{"compound": "near-interface O vacancy with incorporated NH in model 2 of the a-SiO₂/a-InGaZnO₄ stack", "system": "d_int = 3.2 Å (in a-InGaZnO₄, from interface #1)", "method": "HISS", "remark": "one site in one model; the passivant doesn't stay bonded at the defect; not checked against measurements", "binding energy with respect to a gas-phase NH radical, positive when bound, with charge q = 0 before and after [eV]": 5.31, "NH binding energy in the n-type limit (ε_F at the CBM of amorphous InGaZnO₄, isolated-radical reference, positive means bound) [eV]": 5.31}
{"compound": "O vacancy with added NH near the a-Al₂O₃/a-InGaZnO₄ interface", "system": "d_int = 0.4 Å (in a-Al₂O₃, from interface #2)", "method": "hybrid DFT (HSE06)", "remark": "one site in one model; includes a wider rearrangement of the stack; an unsure charge correction; a lower structure may be missing; not checked against measurements", "NH binding energy in the n-type limit (ε_F at the CBM of amorphous InGaZnO₄, isolated-radical reference, positive means bound) [eV]": 3.88}
{"compound": "O vacancy with added NH near the a-HfO₂/a-In₂O₃ interface", "system": "d_int = 0.0 Å (in a-HfO₂, from interface #1)", "method": "DFT (r2SCAN)", "remark": "one site in one model; a lower structure may be missing; the passivant doesn't stay bonded at the defect; its depth differs with its charge; not checked against measurements", "binding energy with respect to a gas-phase NH radical, positive when bound, with charge q = +2 before and after [eV]": 1.90}
{"compound": "O vacancy with added NH near the a-HfO₂/a-InGa₃Zn₂O₈ interface", "system": "d_int = 0.2 Å (in a-HfO₂, from interface #1)", "method": "HISS", "remark": "one site in one model; includes a wider rearrangement of the stack; a lower structure may be missing; not checked against measurements", "NH binding energy in the n-type limit (ε_F at the CBM of amorphous InGa₃Zn₂O₈, isolated-radical reference, positive means bound) [eV]": 3.36}
{"compound": "regular Si-Si bond with added NH near the interface of Si4O5N2 on Si(001)", "system": "1.0 angstroms inside the silicon from interface 1", "method": "hybrid DFT (HSE06)", "remark": "one site in one model; a lower structure may be missing; not checked against measurements", "binding energy with respect to a gas-phase NH radical, positive when bound, with charge q = 0 before and after [eV]": 5.24, "binding energy (positive if bound) relative to a free NH radical (Fermi level at the VBM of Si) [eV]": 5.24, "binding energy (positive if bound) relative to a free NH radical (Fermi level at mid-gap of Si) [eV]": 5.24, "binding energy (positive if bound) relative to a free NH radical (Fermi level at the CBM of Si) [eV]": 5.24}
{"compound": "O vacancy with added NH near the interface of amorphous Al2O3 on bixbyite In2O3(001)", "system": "in bixbyite In₂O₃, 0.0 Å from interface 1", "method": "hybrid DFT (HSE06)", "remark": "one site in one model; not checked against measurements", "binding energy with respect to a gas-phase NH radical, positive when bound, with charge q = +2 before and after [eV]": 2.28, "binding energy with respect to a gas-phase NH radical, positive when bound, with charge q = +1 before and after [eV]": 4.04, "binding energy with respect to a gas-phase NH radical, positive when bound, with charge q = 0 before and after [eV]": 5.30, "binding energy (positive if bound) relative to a free NH radical (Fermi level at the VBM of bixbyite In2O3) [eV]": 2.28, "binding energy (positive if bound) relative to a free NH radical (Fermi level at mid-gap of bixbyite In2O3) [eV]": 3.31, "binding energy (positive if bound) relative to a free NH radical (Fermi level at the CBM of bixbyite In2O3) [eV]": 5.30}